Simulation summary

Q: What does vdW-DF2 give for a Mn_{Ni} center in tetragonal MgRh₂NiN [P4/mmm] (1 out of 6)?
A: The DOS within ~0.4 eV of EF is 0.707 states/eV per atom, the spin polarization P close to the Fermi level is 1.67 %, the total spin magnetic moment of the cell is 2.145 μ_B and the highest spin magnetic moment among all atomic sites is 2.325 μ_B.

Q: What does r2SCAN give for a neutral V_{Ir} center in tetragonal IrInO₄ [I4₁md] (supercell size: 24 atoms)?
A: The DOS within ~0.4 eV of EF is 0.528 states/eV per atom.

Q: What does rev-vdW-DF2 give for a neutral V_{Si} center (5-fold site) in tetragonal Ca₂Rh₄AlSi₃ [P4̄m2] (supercell size: 40 atoms)?
A: The DOS within ~0.4 eV of EF is 0.426 states/eV per atom.

Q: What does AM05 give for trigonal Sc₂Se [P3̄m1]?
A: The DOS within ~0.4 eV of EF is 1.147 states/eV per atom.

Q: What does PBEsol give for orthorhombic Ce₃In₂ [Immm]?
A: The DOS within ~0.4 eV of EF is 4.136 states/eV per atom, the spin polarization P close to the Fermi level is 47.74 % and the highest spin magnetic moment among all atomic sites is 0.830 μ_B.

Q: What does WC give for trigonal Ni₉HfTi₈ [P31m]?
A: The DOS within ~0.4 eV of EF is 1.181 states/eV per atom.

Task: estimate the PBEsol result for monoclinic Sc₃RhZn₈ [Cm].
Answer: DOS within ~0.4 eV of EF 0.531 states/eV per atom

Task: estimate the r2SCAN result for a Zn_{Cu} center in monoclinic Cu₂HgSnS₂Te₂ [C2] (1 out of 8).
Answer: DOS within ~0.4 eV of EF 0.216 states/eV per atom

Q: What does PBEsol give for a Pd_{Cu} center (site 2 of 2) in tetragonal Cu₃Al [I4/mmm] (x_Pd = 16.7%)?
A: The DOS within ~0.4 eV of EF is 0.319 states/eV per atom.

Q: What does HSE06 give for an Au_{Ag} center (site 3 of 7) in monoclinic Ag₇Al₃ [Pm] (1 out of 28) (remark: doubtful)?
A: The DOS within ~0.4 eV of EF is 0.214 states/eV per atom.

Task: estimate the r2SCAN+D4 result for a neutral V_{Cd} center in tetragonal Yb₂CdS₄ [I4₁/amd] (supercell size: 28 atoms) (remark: doubtful: the average over energy may be far from the value at the Fermi level itself, and can even change the other way).
Answer: DOS within ~0.4 eV of EF 2.757 states/eV per atom

Task: estimate the r2SCAN result for MgYPd5P2 [P4/mmm].
Answer: DOS within ~0.4 eV of EF 0.248 states/eV per atom, Voigt–Reuss–Hill shear modulus 57.27 GPa, E_VRH 151.9 GPa, elastic stiffness constant C11 212.7 GPa, elastic stiffness constant C12 91.36 GPa and elastic stiffness constant C13 124.9 GPa